DFT results

r2SCAN+rVV10//rev-vdW-DF2 gives the reaction ScCp3* → Sc(cyclo[CCHCHCHCH])Cp2* + H* on Al/Sc-terminated Al3Sc(111) precovered with 2.5 (Cp) per nm² (2.03 nm² cell) (remark: the same calculation in rev-vdW-DF2 missed its lab check on clean surfaces' barriers; the surface itself rearranges; any barrier to entering the layer is left out; only an estimate, as no saddle converged) an energy of the transition state relative to the gas-phase reactant of 0.01 eV.
B2GP-PLYP-D3(BJ)//ωB97X-D3(BJ) gives gaseous CoFCl(tmeda)⁺ (quintet, cation of: chlorofluoro(tetramethylethylenediamine)cobalt) an electronic energy of the triplet relative to the quintet of 0.38 eV.
HSE06 ΔSCF on r2SCAN+rVV10 geometries predicts that a C atom (in C9H23HfN2O; bonded to 3 H and N; 3.0 Å above the adsorbate-free surface's top heavy atom) of the adsorbed product of the step O-Hf(NEtMe)3* + iPrOH → O-Hf(NEtMe)2(OiPr)* + HNEtMe (earlier: Hf(NEtMe)4 binds at O-H and loses NEtMe as HNEtMe) on silanol-terminated SiO2 (α-cristobalite, (101) face) with 4.9 single ≡Si–OH sites per nm² (surface coverage 0.61 nm⁻²) (remark: not checked against measurements; the product may have lower forms) has a core-level C 1s binding-energy shift (relative to C bonded to 3 H and N in gaseous Hf(NEtMe)4, a mean over 4 such atoms) of 0.22 eV.
r2SCAN+rVV10 predicts that Sn(NMe2)4 adsorbed on bare bixbyite In2O3(111) (undissociated, 0.56 molecules/nm²) (remark: not checked against measurements; a bond of the surface opens) has an adsorption energy (negative if bound) of -3.16 eV.
hybrid DFT (HSE06) predicts that Ga_Al point defect close to the interface of amorphous Al2O3 on amorphous InGaZnO4 (distance to interface 2 = 2.0 Å, in a-Al2O3, O coordination number 4) (remark: one site in one model; shallow levels aren't counted) has a stable charge across the gap of amorphous InGaZnO4 of 0.00 e.
harmonic transition-state theory on RPBE//rev-vdW-DF2 gives N(CH3)2 transfer from adsorbed CpAl(N(CH3)2)2 to the Al/Ir-terminated IrAl(110) surface to leave adsorbed CpAl(N(CH3)2) (remark: an adsorbate's ring lies on the surface, and has nearly left its metal) a log10 of the forward rate constant in s⁻¹ (200 °C) of 2.0, a log10 of the forward rate constant in s⁻¹ (300 °C) of 4.0, a log10 of the forward rate constant in s⁻¹ (400 °C) of 5.4 and a log10 of the backward rate constant in s⁻¹ (300 °C, per site at unit coverages) of 2.5.
DFT (r2SCAN) gives Sr on Zr's site next to interstitial H in monoclinic ZrO2 (space group P21/c) (charge -1) a Bader charge of O (one atom 3.1 Å from the defect's centre) of -1.33 e, a Bader charge of Zr (one atom 3.2 Å from the defect's centre) of 2.62 e, a Bader charge of O (one atom 3.2 Å from the defect's centre) of -1.34 e, a Bader charge of O (mean over 2 atoms 3.5 Å from the defect's centre) of -1.36 e, a Bader charge of O (one atom 3.7 Å from the defect's centre) of -1.31 e and a Bader charge of O (one atom 3.9 Å from the defect's centre) of -1.35 e.
PBEsol ΔSCF on r2SCAN+rVV10 geometries gives a C atom (bonded to 3 H and C; one of 2 alike) of intact adsorbed Mg(EtCp)2 on α-Al2O3 (0001) (hydroxylated, bridging OH: 15.3 nm⁻²) (surface coverage 0.73 nm⁻²) (remark: not checked against measurements; partly dissociated, with a bond stretched by over 18%) a core-level C 1s binding-energy shift (relative to C bonded to 3 H and C in gaseous Mg(EtCp)2, a mean over 2 such atoms) of -2.13 eV.
PBE0-D3(BJ)/SMD//B3LYP-D4 gives the reaction of OH⁻(aq) with the low-k SiOCH model cluster Si(CH3)(OH)2-OSiH3 that cleaves the Si–O bond (6 additional explicit water molecules, 1 M etchant, associative mechanism) (remark: this method missed its lab check) a Gibbs energy of the reactant complex relative to the separated reactants (25 °C) of -19.6 kJ/mol, a Gibbs energy of the first transition state relative to the separated reactants (Si-O forms, 25 °C) of 47.5 kJ/mol, a Gibbs energy of the intermediate relative to the separated reactants (adduct, 25 °C) of 29.5 kJ/mol, a Gibbs energy of the second transition state relative to the separated reactants (Si-O breaks, 25 °C) of 41.5 kJ/mol and a Gibbs energy of the product complex relative to the separated reactants (25 °C) of -21.4 kJ/mol.
collision-limit rate theory on r2SCAN-D4//ωB97X-D3(BJ) predicts that the gas-phase abstraction reaction of Ta(CH3)3Cl2 with SiCl3 to give Ta(CH3)3Cl and SiCl4 (remark: not checked against measurements; no saddle was found, and the real rate may be far lower; a second search found a slower path, over a saddle; strong spin-orbit coupling is left out) has a log10 of an upper bound on the rate constant in cm³ molecule⁻¹ s⁻¹ (100 °C, high-pressure limit) of -9.6, a log10 of an upper bound on the rate constant in cm³ molecule⁻¹ s⁻¹ (200 °C, high-pressure limit) of -9.6, a log10 of an upper bound on the rate constant in cm³ molecule⁻¹ s⁻¹ (300 °C, high-pressure limit) of -9.6 and a log10 of an upper bound on the rate constant in cm³ molecule⁻¹ s⁻¹ (400 °C, high-pressure limit) of -9.5.
TASK gives the C_Si defect near the SiO2/4H-SiC(11-20) interface after nitridation of the SiO2 (6.8 Å deep in the 4H-SiC, measured from interface 1) (remark: one site in one model; shallow levels aren't counted) a stable charge across the gap of 4H-SiC of 0.00 e.
DFT (r2SCAN) predicts that Ni incorporated on the Ce sublattice (NiCe) in ceria (CeO2) (space group Fm-3m) (remark: this charge state isn't settled) has a Bader charge of the Ni atom (defect charge +6) of 1.50 e, a Bader charge of the Ni atom (defect charge +5) of 1.51 e, a Bader charge of the Ni atom (defect charge +3) of 1.42 e, a Bader charge of the Ni atom (defect charge +1) of 1.41 e, a Bader charge of the Ni atom (defect charge -1) of 1.36 e and a Bader charge of the Ni atom (defect charge -2) of 1.09 e.
r2SCAN+rVV10 predicts that the band of the skeletal bend at N bonded to two C and two Ru (mixed with the skeletal bend at Ru bonded to N and 9 Ru; the 3rd highest in wavenumber of 3 such; one mode per cell) at the reacting site before the step NMe2* → NMe* + CH3* (earlier: NMe2 is adsorbed alone) on adsorbate-free Ru(0001) (lateral cell size 1.0 nm²) (remark: not checked against measurements) has an infrared intensity (per cell, field normal to the surface) of 0.2 km/mol.
DFT (r2SCAN) gives CoAl (space group Pm-3m) (in tension along [110], other stresses relaxed) a Young's modulus (at small strain) of 355 GPa.
DFT (r2SCAN) predicts that Ge migration by the interstitial mechanism in RhSi (space group Pnma) (axes b < a < c) has a Bader charge of Ge (at the transition state) of -0.01 e, a magnetic moment of Ge (at the transition state) of 0 μB, a relaxation volume (at the transition state) of 19.4 Å³, a shortest Ge-Si distance (at the transition state) of 2.30 Å and a shortest Ge-Rh distance (at the transition state) of 2.38 Å.
r2SCAN+rVV10 predicts that the etch step (*Ge)2(*GeH)Ge(OH) + HBr(g) → (*Ge)2(*GeH)GeBr + H2O(g) (HBr replacing OH) on Ge(100)-(2×1) surface with one OH and one H per dimer (all OH on the same side of the dimer row) (Ge centre, initial d(Ge–O) = 1.80 Å, d(Ge–Ge) = 2.44, 2.45, 2.52 Å, breaking the bond initially 1.80 Å long, 1.28 nm² cell) has a length of the new Ge-Br bond in the product of 2.36 Å.
transition-state theory with Eckart tunneling on PBE0-D3(BJ)//ωB97X-D3(BJ) predicts that the bimolecular gas-phase exchange TiBr4 + TiCl4 → TiBr3Cl + TiBrCl3 (remark: not checked against measurements) has a log10 of the rate constant in cm³ molecule⁻¹ s⁻¹ (100 °C, high-pressure limit) of -16.6, a log10 of the rate constant in cm³ molecule⁻¹ s⁻¹ (200 °C, high-pressure limit) of -16.3, a log10 of the rate constant in cm³ molecule⁻¹ s⁻¹ (300 °C, high-pressure limit) of -16.0 and a log10 of the rate constant in cm³ molecule⁻¹ s⁻¹ (400 °C, high-pressure limit) of -15.8.
HSE06-D3(BJ)//r2SCAN+rVV10 predicts that the reaction Al(CH3)3(g) → Al(CH3)2* + CH3* (dissociative adsorption; Al(CH3)2 goes to the N atom and CH3 to the In atom) at two bonded surface atoms (bare In and bare N) on InN(11-20) clean surface (1.40 nm² slab cell) (remark: r2SCAN+rVV10 missed its lab check on barriers; the saddle covers only part of the step; the saddle may be that of another motion) has an activation barrier (from the adsorbed state) of 0.42 eV, a transition-state energy (relative to the separated reactants) of -2.55 eV and a reverse barrier of 0.18 eV.
hybrid DFT (HSE06) predicts that Br on Te's site in rhombohedral Bi2Te3 (space group R-3m) (on the 3a site with 6 Bi neighbours at a mean 3.27 Å) (remark: this method missed its lab check) has a highest stable charge of 1 e and a lowest stable charge of 0.00 e.
PBEsol on HSE06 geometries gives the vacancy–W complex (VIn–WIn) in IGZO (InGaZnO4) (space group P2/m) (Ga and Zn ordered in rows, charge -1, spin 1/2, on the In site with 6 O at a mean 2.19 Å and the In site with 6 O at a mean 2.19 Å, about C1 symmetry, nucleus: O with 1 W at 2.03 Å, 1 Zn at 2.03 Å and 2 In at 2.21 to 2.22 Å, 2.03 Å from the atom with the most spin) (remark: sensitive to the k-mesh) an isotropic ¹⁷O hyperfine coupling a of -14.1 MHz, an axial ¹⁷O hyperfine coupling b (A∥ = a + 2b) of -3.40 MHz, a quadrupole coupling eQVzz/h of ¹⁷O of 0.69 MHz and a net spin on the atom (in its Voronoi cell) of 0.041 electrons.
transition-state theory on rev-vdW-DF2//r2SCAN+rVV10 gives the reaction N-H* + AlMe3 → N-AlMe2* + CH4 (first ligand exchange) on TiN(111), with a full layer of NH in the places of the next N (0.93 nm² cell) (remark: r2SCAN+rVV10 missed its lab check on barriers) a log10 of the rate of crossing the barrier in s⁻¹ (from the gas at 1 Torr, per free site, 100 °C) of 0.5, a log10 of the rate of crossing the barrier in s⁻¹ (from the gas at 1 Torr, per free site, 200 °C) of 0.0, a log10 of the rate of crossing the barrier in s⁻¹ (from the gas at 1 Torr, per free site, 300 °C) of -0.3, a log10 of the rate of crossing the barrier in s⁻¹ (from the gas at 1 Torr, per free site, 400 °C) of -0.5, a log10 of the rate constant of crossing the barrier in s⁻¹ (from the adsorbed state, 100 °C) of 4.8 and a log10 of the rate constant of crossing the barrier in s⁻¹ (from the adsorbed state, 200 °C) of 6.4.
HSE06 ΔSCF on r2SCAN+rVV10 geometries gives an O atom (in C2H5O; bonded to C, and to 3 Zn of the surface) of the adsorbed product of the step OH* + EtOH → OEt* + H2O on hydroxylated wurtzite ZnO(0001), with 5.6 bridging OH per nm² (coverage 0.92 per nm²) (remark: not checked against measurements; the slab has an unscreened polarization field; the product may have lower forms) a core-level O 1s binding-energy shift (relative to O bonded to H and C in gaseous EtOH) of -4.55 eV.
PBEsol ΔSCF on HSE06 geometries predicts that an O atom (bonded to 4 Al at 1.78 to 2.13 Å; 3.4 Å from the defect's centre; 5.1 Å into the amorphous Al2O3 from the interface at the C face (000-1) of 4H-SiC) at an O vacancy (charge +2; 5.3 Å into the amorphous Al2O3 from the interface at the C face (000-1) of 4H-SiC) in a stack of Al2O3 on a 4H-SiC(0001) substrate (remark: atoms' shifts narrowly missed their lab check; one small model of the interface; includes a wider rearrangement of the stack) has a core-level O 1s binding-energy shift (relative to the same atom without the defect) of 0.90 eV, an initial-state part of the O 1s shift (relative to the same atom without the defect) of 0.91 eV and a final-state (screening) part of the O 1s shift (relative to the same atom without the defect) of -0.01 eV.
PBE0-D3(BJ) on r2SCAN+rVV10 geometries gives the reaction Ge-Se + HF → Ge-F + H-Se of one molecule with one Ge-Se bond in amorphous GeSe (at one 2.37 Å bond picked for a low transition state, with the attacked Ge bonded to 2 Se and 2 Ge, and the leaving Se to 2 Ge at an angle of 113° to the bond) (remark: the same calculation in r2SCAN+rVV10 missed its lab check on reaction energies; a learned potential made the glass; the attacked bond doesn't fully break) a reaction energy (from the free gas and the empty glass, negative if favourable) of 0.32 eV.